Simulation summary

ZnMg₃O₄ (Cmmm), +1.2% (001) biaxial strain / PBE / computed smallest direct gap: 3.102 eV